With HISS, we obtain for the (11-20) surface of Cd2Zn3S2Te3 (space group R3m) (4.2 Å film) an ionization potential of 6.4 eV.
With DFT-HSE06, we obtain for the (100) surface of Zn5S2Te3 (space group I-4m2) (4.1 Å thin film) an ionization potential of 5.6 eV.